DFT results

Q: What does HSE06 (partly with r2SCAN force constants) + T-matrix and Boltzmann transport give for a Mn_i center in 4H-silicon carbide (4H polytype, +1 charge state, defect concentration 1×10²⁰ cm⁻³, free-carrier scattering neglected) (remark: the same calculation in r2SCAN missed its lab check on dopants that give free carriers; the defect's scattering is probably a little low)?
A: The mode-averaged phonon-defect scattering rate at ν = 2 THz is 0.33 ns⁻¹, the mode-averaged phonon-defect scattering rate at ν = 3 THz is 1.8 ns⁻¹, the mode-averaged phonon-defect scattering rate at ν = 4 THz is 6.3 ns⁻¹, the mode-averaged phonon-defect scattering rate at ν = 6 THz is 40 ns⁻¹, the mode-averaged phonon-defect scattering rate at ν = 8 THz is 110 ns⁻¹ and the mode-averaged phonon-defect scattering rate at ν = 12 THz is 110 ns⁻¹.